Calculated properties

## Si(100)-(2×1), with one F on each dimer atom, etch step (*O)2(*SiF)SiF + F2(g) → (*O)2SiF2 + *SiF2 (F2 breaking the Si-Si dimer bond; O inserted in two of its back bonds), 1.18 nm² cell
r2SCAN+rVV10 results
change in outward dipole moment per cell after the reaction step and removal of any gaseous product, relative to the surface before the step: 0.05 e Å